r2SCAN+rVV10 run on CsLuS2 (space group R-3m) finished: formation energy = -2.13 eV/atom
r2SCAN run on tetragonal Zr2AsPSe2 (space group P-4m2, tetragonal) finished: volume = 19.2 Å³/atom
r2SCAN run on W2CrB5 (space group Amm2) finished: formation energy = -0.28 eV/atom
r2SCAN run on cubic double perovskite ReZnBa2O6 finished: density = 7.77 g/cm³, energy above competing phases = -5 meV/atom, cohesive energy = 5.41 eV/atom
r2SCAN run on cubic Sn6Cs (space group Fm-3, cubic) finished: density = 4.06 g/cm³, cohesive energy = 2.85 eV/atom
r2SCAN run on CaBe3O4 (space group C2) finished: calculated band gap = 3.91 eV
r2SCAN+rVV10 run on trigonal ZrLiSe2Cl (space group P-3m1, trigonal) finished: formation energy = -1.75 eV/atom
PBE run on LaZrSn (space group I4/mmm) finished: largest atomic moment = 0.24 μB, magnetisation = 0.13 T, size of the spin polarisation at Fermi level = 0.0 %, lead of parallel spins over the best other order = 20 meV per magnetic atom